formula & symmetry & functional & formation energy [eV per atom] \\
\hline
YbAuGaAl2 & I4mm & DFT-r2SCAN & -0.7 \\